Calculated properties

Task: estimate the r2SCAN+rVV10 result for hydroxylated monoclinic HfO2(-111), with 2.3 terminal OH and 2.3 bridging OH per nm², after replacing 4.6 OH per nm² by Br (1.31 nm² cell).
Answer: shift of the vacuum level from the unmodified surface (against the potential deep in the slab) 1.14 eV

Task: estimate the transition-state theory on RPBE//r2SCAN+rVV10 result for the reaction O-GaEt2* + H2O → O-GaEt(OH)* + C2H6 (co-reactant's ligand exchange; following O-H* + GaEt3 → O-GaEt2* + C2H6; the grafted Ga is bonded to one O and one OH of the surface) on hydroxylated beta-Ga2O3 (010) surface with 5.8 terminal and 5.8 bridging OH groups per square nanometre (1.37 nm² surface cell) (remark: r2SCAN+rVV10 missed its lab check on barriers; a higher saddle may lie on the way; a lower path may exist; the barrier may be largely the molecule's release from another site).
Answer: log10 of the rate of crossing the barrier in s⁻¹ (from the gas at 1 Torr, per free site, 100 °C) -9.6, log10 of the rate of crossing the barrier in s⁻¹ (from the gas at 1 Torr, per free site, 200 °C) -7.2, log10 of the rate of crossing the barrier in s⁻¹ (from the gas at 1 Torr, per free site, 300 °C) -5.6 and log10 of the rate of crossing the barrier in s⁻¹ (from the gas at 1 Torr, per free site, 400 °C) -4.5

Task: estimate the binary-encounter-Bethe (BEB) theory on Hartree-Fock orbitals with an ωB97M-V threshold result for gaseous TeO3 (name: tellurium trioxide) (remark: not checked against measurements).
Answer: total electron-impact ionization cross section at 15 eV 0.354 Å², total electron-impact ionization cross section at 20 eV 1.72 Å², total electron-impact ionization cross section at 30 eV 4.09 Å², total electron-impact ionization cross section at 50 eV 6.38 Å², total electron-impact ionization cross section at 70 eV 7.18 Å² and total electron-impact ionization cross section at 100 eV 7.36 Å²

Q: What does CCSD(T)//PBE0-D3(BJ) give for the gas-phase reaction SiH3(NHMe) → SiH4 + HN=CH2 (remark: not checked against measurements)?
A: The reaction enthalpy at 298 K is 143.7 kJ/mol.

Q: What does a mean-field microkinetic model on r2SCAN+rVV10//rev-vdW-DF2 (worse than guessing on published processes) give for thermal-mode ALD of TaSi2, step 1 Ta(CH3)3Cl2, step 2 SiHCl3, step 3 H2, on the Si-terminated TaSi2(10-12) growth surface (doses: 10 Pa for 2 s then 100 Pa for 10 s then 100 Pa for 10 s, with 5 s purges) (remark: this model missed its lab check; the model has no sink for the precursor's carbon, so any that stays limits growth; some by-products' volatility is assumed; saturation is unsure, as dense layers rebuild the surface; no growth of TaSi2; that may be false, as this functional puts deposition too far uphill)?
A: The net Si growth per cycle (200 °C) is 0.00 atoms/nm², the net Ta growth per cycle (200 °C) is 0.00 atoms/nm², the net Si growth per cycle (300 °C) is 0.00 atoms/nm² and the net Ta growth per cycle (300 °C) is 0.00 atoms/nm².

Q: What does PBEsol + Boltzmann transport with a constant mean free path give for YRh3B2 [P6/mmm] (r2SCAN structure) (remark: not checked against measurements)?
A: The transverse orbital magnetoresistance Δρ/ρ (averaged over three axes, with field times mean free path at 100 T nm) is 1.3 %, the transverse orbital magnetoresistance Δρ/ρ (averaged over three axes, with field times mean free path at 1000 T nm) is 47 %, the longitudinal orbital magnetoresistance Δρ/ρ (averaged over three axes, with field times mean free path at 100 T nm) is 0.54 % and the longitudinal orbital magnetoresistance Δρ/ρ (averaged over three axes, with field times mean free path at 1000 T nm) is 14 %.

Task: estimate the r2SCAN meta-GGA result for an H atom (neighbours Zn at 2.04 Å (which has 5 O), Ga at 2.14 Å (5 O); nearest O at 2.18 and 2.36 Å) with the most spin in its sphere at interstitial H (charge 0; as H on metal; nearest metals Zn at 2.0 Å, Ga at 2.1 Å, Ga at 2.6 Å, Ga at 2.9 Å and Ga at 3.2 Å) in amorphous 1:4:1 indium-gallium-zinc oxide (remark: a learned potential made the glass; this form is never the stable one in HSE06).
Answer: net s spin on the atom (in its PAW sphere) 0.297 electrons

Task: estimate the r2SCAN meta-GGA result for an O atom (bonded to 2 In and 2 Ga; 3.18 Å from the defect) at an O vacancy (charge +2; the missing O was bonded to 3 Ga; nearest metals Ga at 1.7 Å, Ga at 2.1 Å, Ga at 2.2 Å, Ga at 2.4 Å and Ga at 3.2 Å) in amorphous indium gallium oxide with an atomic In:Ga ratio of 1:5 (remark: such values missed their lab check; a learned potential made the glass).
Answer: quadrupole coupling C_Q of ¹⁷O 1.96 MHz and field-gradient asymmetry η 0.68

Task: estimate the r2SCAN+SOC + Boltzmann transport with a constant mean free path result for Ga3Pt2 [P-3m1, No. 164] (relaxed using the r2SCAN functional) (remark: the same calculation in r2SCAN missed its lab check).
Answer: apparent carrier density from the size of the mean Hall coefficient at 295 K 1.29 ×10²² cm⁻³ and Hall mobility at 295 K per nm of mean free path 2.96 cm²/(V s)

Task: estimate the ωB97M(2)//PBE0-D3(BJ) result for the gas-phase reaction Zn(SiH3)Cl → ZnCl + SiH3.
Answer: bond dissociation enthalpy at 298 K 302.5 kJ/mol

Task: estimate the a collision-limit estimate on r2SCAN-D4//PBE0-D3(BJ) result for the gas-phase reaction TiCl(OiPr)3 → TiCl(OiPr)2 + OiPr (remark: not checked against measurements).
Answer: log10 of an upper bound on the high-pressure rate constant in s⁻¹ (200 °C) -25.1, log10 of an upper bound on the high-pressure rate constant in s⁻¹ (300 °C) -17.1 and log10 of an upper bound on the high-pressure rate constant in s⁻¹ (400 °C) -11.6

Q: What does ωB97M-V//r2SCAN+rVV10 give for the HBr adsorption complex on Si0.5Ge0.5(100)-(2x1) at an hydrogen coverage of one atom per dimer atom (not dissociated, surface concentration 0.82E14 cm-2) (remark: not checked against measurements; one random arrangement of the alloy)?
A: The adsorption energy (negative if bound) is -0.22 eV.

Task: estimate the r2SCAN meta-GGA result for the Ru_{N} defect in tantalum nitride [P-6m2, No. 187] (element-rich limits at μi = μi(pure element) or where a vacancy formation energy reaches zero, other compounds neglected) (remark: not checked against measurements; may not be converged with the cell's size).
Answer: solution energy (Ta-rich, Ru from bulk Ru) 8.45 eV and solution energy (N-rich, Ru from bulk Ru) 11.10 eV

Q: What does transition-state theory on r2SCAN+rVV10 give for tetrakis(dimethylamido)hafnium adsorbed on a full inhibitor layer of thiophene (bound by thiophene → C4H3S* + ½ H2; 4.7 per nm²), less one molecule per cell, on bare Cu(111) (1.48 nm² cell, gas at 10 Pa) (remark: not checked against measurements; with estimated vibrations)?
A: The log10 of the equilibrium fractional coverage by the intact molecule, ignoring reactions (250 °C) is -7.8.

Task: estimate the transition-state theory on r2SCAN+rVV10 result for the reaction PhPO3H2 → C6H6O3P* + H* (by O-H scission; PhPO3H2 = phenylphosphonic acid) on clean tungsten (110) surface (surface cell area 1.13 nm², p = 10 Pa) (remark: this method missed its lab check on sticking probabilities).
Answer: log10 of the net rate per site in s⁻¹, ignoring competing reactions (150 °C) 4.3, log10 of the net rate per site in s⁻¹, ignoring competing reactions (250 °C) 4.3, log10 of the net rate per site in s⁻¹, ignoring competing reactions (350 °C) 4.2 and log10 of the net rate per site in s⁻¹, ignoring competing reactions (450 °C) 4.2

Q: What does rev-vdW-DF2 give for NHN adsorbed on Hf/N-terminated HfN(100) (remark: this method missed its lab check; the program warned about an electronic state)?
A: The formation energy (against NH3(g) and H2(g)) is 0.88 eV.